DFT results

Calculations on In2UMoO8 (Cmmm) with r²SCAN+U yield a largest spin magnetic moment in an atom-centered sphere of 1.07 Bohr magnetons.
Calculations on CsLuMnS3 (Cmcm) with r²SCAN+rVV10 yield a largest spin magnetic moment in an atom-centered sphere of 3.97 Bohr magnetons.
Calculations on TiTaFeRu (F-43m) with r2SCAN yield a largest spin magnetic moment in an atom-centered sphere of 1.71 Bohr magnetons.
Calculations on Ti3PO2 (P-3m1) with r2SCAN yield a largest spin magnetic moment in an atom-centered sphere of 0.81 Bohr magnetons.
With r2SCAN, we obtain for Sc2Co3Al (R-3m) a largest spin magnetic moment in an atom-centered sphere of 1.58 Bohr magnetons.
With r²SCAN+rVV10, we obtain for C20H30Cl2MnN8O4 (P-1) a largest spin magnetic moment in an atom-centered sphere of 4.18 Bohr magnetons.
Calculations on Sr8Fe2Ru2O13 (C2/m) with r²SCAN+U yield a largest spin magnetic moment in an atom-centered sphere of 3.69 Bohr magnetons.
Calculations on Tl4FeCl6 (Cc) with r²SCAN+U+rVV10 yield a largest spin magnetic moment in an atom-centered sphere of 3.47 Bohr magnetons, an avg. spin splitting (VBM − 1 eV to VBM) of 0.017 eV, an average spin splitting in the lowest 1 eV of unoccupied states of 0.022 eV and an energy change from the most favourable altermagnetic order to the most favourable competing order of -0.2 meV per magnetic atom.
With r2SCAN, we obtain for NpAm2N4 (Pbam) a largest spin magnetic moment in an atom-centered sphere of 5.39 Bohr magnetons and an energy change from the most favourable altermagnetic order to the most favourable competing order of -7.0 meV per magnetic atom.
Calculations on CsTlNiF6 (Imma) with r²SCAN+U yield a largest spin magnetic moment in an atom-centered sphere of 1.73 Bohr magnetons, an avg. spin splitting (VBM − 1 eV to VBM) of 0.017 eV, an average spin splitting in the lowest 1 eV of unoccupied states of 0.027 eV and an energy change from the most favourable altermagnetic order to the most favourable competing order of 0.8 meV per magnetic atom.
Calculations on K3U4O12 (R-3m) with r²SCAN+U yield a largest spin magnetic moment in an atom-centered sphere of 0.92 Bohr magnetons.
Calculations on Sc8Fe2Al (C2/m) with r2SCAN yield a largest spin magnetic moment in an atom-centered sphere of 1.92 Bohr magnetons.